diamond cubic Si, C-Zn pair (Cᵢ–Zn_Si), charge -1, spin 1/2, about C2v symmetry, nucleus: Si with 4 Si at 2.37 to 2.46 Å, 3.84 Å from the atom with the most spin, mean of 2 alike
functional: DD-PBE0 on HSE06 geometries
remark: a lower, rearranged state exists
Voronoi atomic spin population ρ: 0.003 electrons